Simulation summary

PaIr3 (P4/mmm, No. 123), point defect Ir_Pa (q = 0), (001) biaxial strain ε = +2.4%, 32-atom cell, Ir-rich limit
functional: r2SCAN
remark: doubtful: it includes the strain energy of another functional's geometry
defect formation energy: 2.54 eV

NaLiClBr (R3m, No. 160), point defect V_Br (q = 0), 28 atoms per supercell, pure elements as reference
functional: AM05
remark: doubtful: it includes the strain energy of another functional's geometry
defect formation energy: 3.93 eV

CsBr (I4/mmm, No. 139), point defect H_i (q = 0), (001) biaxial strain ε = -1.5%, 32-atom cell, Br-rich limit
functional: PBE
defect formation energy: 2.24 eV

PbGe3 (P-4m2), neutral Ge vacancy (next to 2 Ge and 2 Pb), 32-atom cell, Ge-rich
functional: SevenNet-l3i5 (machine-learned potential)
defect formation energy: 0.52 eV

NbGe3 (Pm-3n, No. 223), point defect V_Nb (q = 0), supercell of 32 atoms, under niobium-rich conditions
functional: r2SCAN
defect formation energy: 0.72 eV

WMoSe2Te2 (P3m1, No. 156), point defect Se_Mo (q = 0), 24 atoms per supercell, pure elements as reference
functional: rev-vdW-DF2
defect formation energy: 3.88 eV

vacancy-ordered double perovskite Rb2WCl6 (Fm-3m), neutral W interstitial, 36-atom cell, from the pure elements
functional: PBEsol
defect formation energy: 3.94 eV

CV2 (P-3m1, No. 164), point defect v_V (q = 0), (0001) biaxial strain ε = +2.25%, 27-atom cell, C-rich limit
functional: PBE
remark: doubtful: it includes the strain energy of another functional's geometry
defect formation energy: 3.66 eV